Calculated properties

According to r2SCAN, β-Pb3(PO4)2 (R-3m) has a r2SCAN high-frequency relative permittivity of 4.30.
At the r2SCAN level, BaCeO3 (Pnma) shows a r2SCAN high-frequency relative permittivity of 4.93.
According to r2SCAN, Ba3Ta2O8 (R-3m) has a r2SCAN high-frequency relative permittivity of 3.46.
According to r2SCAN, ScAlO3 perovskite (Pnma) has a r2SCAN high-frequency relative permittivity of 4.11.
According to r2SCAN, ScO(OH) (Cmc2_1) has a r2SCAN high-frequency relative permittivity of 3.48.
When ZnS (phase not stated) is measured, the electronic permittivity is 5.13 (single crystal, square of refractive index extrapolated to long wavelength, prism refraction). At the r2SCAN level, wurtzite ZnS shows a r2SCAN high-frequency relative permittivity of 5.38.
According to r2SCAN, Sr2AgO2At (R-3m) has a r2SCAN high-frequency relative permittivity of 4.16.
At the r2SCAN level, CsTeF5 (Pnma) shows a r2SCAN high-frequency relative permittivity of 2.29.
According to r2SCAN, BeSiN2 (P4_12_12) has a r2SCAN high-frequency relative permittivity of 4.14.
According to r2SCAN, RbMgCl3 (Pm-3m) has a r2SCAN high-frequency relative permittivity of 2.73.
At the r2SCAN level, KBaBiO4 (I4mm) shows a r2SCAN high-frequency relative permittivity of 4.25.
According to r2SCAN, BaZnO2 (P3121) has a r2SCAN high-frequency relative permittivity of 3.88.
At the r2SCAN level, Tl2Zn3S4 (P-4m2) shows a r2SCAN high-frequency relative permittivity of 7.46.
According to r2SCAN, MgI (P-3m1) has a r2SCAN high-frequency relative permittivity of 5.44.
At the r2SCAN level, Cs2WO4 (Pnma) shows a r2SCAN high-frequency relative permittivity of 2.66.
At the r2SCAN level, KBr2F (P-6m2) shows a r2SCAN high-frequency relative permittivity of 3.02.
At the r2SCAN level, Ca3Be4Zn2As6 (P-3m1) shows a r2SCAN high-frequency relative permittivity of 9.46.
At the r2SCAN level, K4CdBeO4 (I222) shows a r2SCAN high-frequency relative permittivity of 3.10.
According to r2SCAN, β-PbO (Pbcm) has a r2SCAN high-frequency relative permittivity of 6.33.
According to r2SCAN, RbLiO (Pnma) has a r2SCAN high-frequency relative permittivity of 2.95.
At the r2SCAN level, Na2SnCl6 (R-3) shows a r2SCAN high-frequency relative permittivity of 2.78.
According to r2SCAN, TlPb2Cl7 (C2/m) has a r2SCAN high-frequency relative permittivity of 4.42.
At the r2SCAN level, HgCdO2 (C2/m) shows a r2SCAN high-frequency relative permittivity of 5.45.
At the r2SCAN level, Zn4S3 (P-43m) shows a r2SCAN high-frequency relative permittivity of 10.18.